Simulation summary

Calculations on orthorhombic WV$_{4}$Ta$_{2}$Ti$_{3}$O$_{20}$ (Cmmm) (transition: Néel) with r²SCAN+U fit to orders yield a MFA antiferromagnetic transition temperature T_N by energy-mapping analysis of 204 K, a Weiss temperature θ from a fit to spin-configuration energies of 82 K, a width of the magnon spectrum from mapping the energies of magnetic orders onto a spin model of 82 meV and a magnon velocity from energy mapping of 6.7 km s⁻¹.